formula  symmetry  case  theory  result
Li2CuIn  F-43m  -  WC  electronic density of states near the Fermi level (within about 0.2 eV) 0.324 states/eV per atom; average electron speed at the Fermi level 9.938 10⁵ m/s
tantalum(IV) selenide  R-3m  under uniaxial strain of +1.6% in the [1-100] direction  r2SCAN+D3(BJ)  electronic density of states near the Fermi level (within about 0.2 eV) 0.555 states/eV per atom; average electron speed at the Fermi level 4.895 10⁵ m/s; elastic strain energy 2.233 meV/atom; uniaxial stress σ (positive in tension) 1.936 GPa
B20 NiSi  P213  +4.5% shear strain between [001] and [110]  OFR2  electronic density of states near the Fermi level (within about 0.2 eV) 0.331 states/eV per atom
TiTaNb  P3m1  -  hybrid DFT (HSE06)  electronic density of states near the Fermi level (within about 0.2 eV) 0.985 states/eV per atom; average electron speed at the Fermi level 3.975 10⁵ m/s